We ran r2SCAN on r2SCAN+rVV10 geometries on a surface O atom (bonded to Si; accepting an H bond from N, accepting an H bond from O; 0.4 Å below the adsorbate-free surface's top heavy atom) beside reacted SiMe3(NMe2) (turned into C5H16NSi (with H from the slab, with no bond to the surface)) on hydroxylated α-quartz SiO2(10-10) with 7.6 vicinal silanol groups per nm² (surface coverage 0.76 nm⁻²) (remark: other products may be lower) and found that its ground-state QTAIM charge of O is -1.51 e and its Bader charge on core-ionised O, counting the hole's positive charge is -0.85 e.
We ran r2SCAN on r2SCAN+rVV10 geometries on an O atom (in C5O5W; bonded to C; one of 2 alike) of reacted W(CO)6 (split into C5O5W (on Ta) and CO (on Ta)) on adsorbate-free Ta (110) facet (surface coverage 0.81 nm⁻²) (remark: other products may be lower) and found that its ground-state QTAIM charge of O is -1.13 e and its peak-to-peak variation of the initial-state oxygen 1s shift among like atoms is 0.29 eV.
We ran r2SCAN on r2SCAN+rVV10 geometries on a surface O atom (bonded to H and Ga; accepting an H bond from O, donating an H bond to O; 0.1 Å below the adsorbate-free surface's top heavy atom; one of 2 alike) beside the adsorbed product of the step O-H* + ZnEt2 → O-ZnEt* + C2H6 on (3OH + H2O)/GaN(0001) with one adsorbate on each top-layer Ga (surface coverage 0.95 nm⁻²) (remark: the slab has an unscreened polarization field; the surface is metastable, as it has a lower form; the product may have lower forms) and found that its ground-state QTAIM charge of O is -1.27 e, its Bader charge on core-ionised O, counting the hole's positive charge is -0.88 e and its peak-to-peak variation of the initial-state oxygen 1s shift among like atoms is 0.15 eV.
We ran r2SCAN meta-GGA on the point defect Os(Zr) in m-zirconia (q = -2) and found that its q_Bader(O) for one atom 2.9 Å from the defect center is -1.30 e, its Zr Bader charge averaged over 2 atoms located 3.3 Å from the center of the defect is 2.64 e, its q_Bader(O) for one atom 3.4 Å from the defect center is -1.31 e, its q_Bader(Zr) for one atom 3.5 Å from the defect center is 2.65 e, its q_Bader(Zr) for one atom 3.6 Å from the defect center is 2.66 e and its q_Bader(Zr) for one atom 3.7 Å from the defect center is 2.64 e.
We ran r2SCAN on r2SCAN+rVV10 geometries on an O atom (in OH; bonded to H, and to Ge of the surface) of the adsorbed product of the step H2O → OH* + H* (H2O dissociates at a bond to H) on pristine p(2×2)-reconstructed Ge(100) with buckled dimers (surface coverage 0.78 nm⁻²) (remark: the product may have lower forms) and found that its ground-state QTAIM charge of O is -1.22 e, its Bader charge on core-ionised O, counting the hole's positive charge is -0.78 e and its adsorbate's uptake of Bader electrons in response to core ionisation (overstates the charge transfer) is 0.34.
We ran r2SCAN meta-GGA on S on O's site next to interstitial Li in beta-Ga2O3 [C2/m] (charge +1, on the O site with 3 Ga at 1.84 to 1.94 Å) and found that its q_Bader(O) for one atom 1.8 Å from the defect center is -1.33 e, its q_Bader(O) for one atom 2.0 Å from the defect center is -1.35 e, its q_Bader(Ga) for one atom 2.2 Å from the defect center is 1.89 e, its q_Bader(Ga) for one atom 2.3 Å from the defect center is 1.89 e, its q_Bader(O) for one atom 2.5 Å from the defect center is -1.31 e and its q_Bader(Ga) for one atom 2.6 Å from the defect center is 1.88 e.
When an O atom (bonded to 2 H, and to Hf of the surface; donating an H bond to F) of intact adsorbed H2O on amorphous HfO2 with 6.7 F per nm² (coverage 0.84 per nm²) is calculated with r2SCAN on r2SCAN+rVV10 geometries (remark: one small patch, and a learned potential made the glass; the surface is metastable, as it has a lower form; a bond of the surface opens), the ground-state QTAIM charge of O is -1.30 e, the Bader charge on core-ionised O, counting the hole's positive charge is -0.90 e and the adsorbate's uptake of Bader electrons in response to core ionisation (overstates the charge transfer) is 0.17.
When a surface O atom (bonded to Ga, and to W of the adsorbate; 0.1 Å below the adsorbate-free surface's top heavy atom) beside the adsorbed product of the step O-H* + WF6 → O-WF5* + HF on GaAs (110) face with all top gallium sites singly occupied by OH and all top arsenic sites singly occupied by hydrogen (surface coverage 0.74 nm⁻²) is calculated with r2SCAN on r2SCAN+rVV10 geometries (remark: the surface is metastable, as it has a lower form; the product may have lower forms; less sure, as electrons probably drifted into a level that the hole pulls down), the Bader charge on core-ionised O, counting the hole's positive charge is -0.69 e.
We ran r2SCAN meta-GGA on the C(Al)–Y(Al) pair in α-alumina [R-3c] (charge -1, atom: O with 1 C at 1.47 Å, 2 Al at 1.91 to 2.10 Å and 1 Y at 2.24 Å, 1.5 Å from the defect) and found that its O Bader charge q (ground state) is -1.40 e and its change in O Bader charge relative to the perfect crystal is 0.27 e.
When Zn on In's site next to Zn on In's site in bixbyite In2O3 [Ia-3] (charge 0, on the In site with 6 O at 2.13 to 2.23 Å) is calculated with r2SCAN meta-GGA, the q_Bader(O) for one atom 3.0 Å from the defect center is -1.28 e, the q_Bader(O) for one atom 3.1 Å from the defect center is -1.27 e, the q_Bader(O) for one atom 3.3 Å from the defect center is -0.74 e, the q_Bader(O) for one atom 3.5 Å from the defect center is -1.29 e, the q_Bader(O) for one atom 3.8 Å from the defect center is -1.28 e and the q_Bader(In) for one atom 4.4 Å from the defect center is 1.93 e.
When an O atom (in C6H14O3V; bonded to V) of the adsorbed product of the step N-H* + VO(OiPr)3 → N-VO(OiPr)2* + iPrOH on β-Si3N4 (0001) facet functionalized with NH2 at 6.0/nm² and NH at 6.0/nm² (surface coverage 0.67 nm⁻²) is calculated with r2SCAN on r2SCAN+rVV10 geometries (remark: the product may have lower forms; less sure, as electrons probably drifted into a level that the hole pulls down), the Bader charge on core-ionised O, counting the hole's positive charge is -0.53 e and the adsorbate's uptake of Bader electrons in response to core ionisation (overstates the charge transfer) is 0.36.
When Al on Hf's site next to Y on Zr's site in HfZrO4 [Pc] (polar orthorhombic phase, Hf and Zr in alternate (001) planes, charge -2, atom: O with 1 Al at 1.86 Å, 1 Hf at 2.07 Å and 1 Y at 2.32 Å, 1.9 Å from the defect) is calculated with r2SCAN meta-GGA, the O Bader charge q (ground state) is -1.45 e and the change in O Bader charge relative to the perfect crystal is -0.13 e.
When the F(O)–Li(Mg) pair in MgO (magnesium oxide) [Fm-3m] (charge 0, atom: O with 1 Li at 2.00 Å and 5 Mg at 2.04 to 2.08 Å, 2.0 Å from the defect) is calculated with r2SCAN meta-GGA, the O Bader charge q (ground state) is -1.66 e and the change in O Bader charge relative to the perfect crystal is 0.01 e.
We ran r2SCAN meta-GGA on the Al(Ge)–Si(Ge) pair in α-quartz germanium dioxide (q = -1) and found that its q_Bader(O) for one atom 3.5 Å from the defect center is -1.26 e, its q_Bader(Ge) for one atom 3.5 Å from the defect center is 2.53 e, its q_Bader(Ge) for one atom 3.6 Å from the defect center is 2.51 e, its Ge Bader charge averaged over 2 atoms located 3.8 Å from the center of the defect is 2.52 e, its q_Bader(Ge) for one atom 4.1 Å from the defect center is 2.53 e and its q_Bader(Ge) for one atom 4.5 Å from the defect center is 2.50 e.
We ran r2SCAN meta-GGA on the Y(La)–Vac(O) pair in A-lanthanum oxide (q = 0, O site (6 × La, 2.73 Å)) (remark: leaves out electrons in basins with no nucleus) and found that its O Bader charge averaged over 2 atoms located 2.3 Å from the center of the defect is -1.40 e, its La Bader charge averaged over 4 atoms located 3.1 Å from the center of the defect is 1.94 e, its O Bader charge averaged over 2 atoms located 3.1 Å from the center of the defect is -1.45 e, its q_Bader(O) for one atom 3.2 Å from the defect center is -1.37 e, its q_Bader(O) for one atom 3.3 Å from the defect center is -1.38 e and its q_Bader(O) for one atom 3.6 Å from the defect center is -1.39 e.
When a surface O atom (bonded to Zn, and to Si of the adsorbate; accepting 2 H bonds from O; 0.1 Å above the adsorbate-free surface's top heavy atom) beside the adsorbed product of the step O-H* + SiMe3(NMe2) → O-SiMe3* + HNMe2 on wurtzite ZnO(10-10) hydroxylated to 3.0 terminal and 3.0 bridging OH plus 3.0 adsorbed H2O per nm² (surface coverage 0.75 nm⁻²) is calculated with r2SCAN on r2SCAN+rVV10 geometries (remark: the product may have lower forms), the ground-state QTAIM charge of O is -1.49 e and the Bader charge on core-ionised O, counting the hole's positive charge is -0.88 e.
When an extra O atom in amorphous Mo36Si18N46 (in one cell, at the highest saddle of the easiest endless path, with nearby atoms Si 1.77, Mo 2.04, Mo 2.14, Mo 2.37, Mo 2.51, Mo 2.61 Å away) is calculated with r2SCAN meta-GGA (remark: a learned potential made the glass), the net Bader charge of the oxygen atom is -1.36 e, the estimated partial volume per O atom is 5.9 Å³ and the largest displacement of any host atom (here Mo) is 0.49 Å.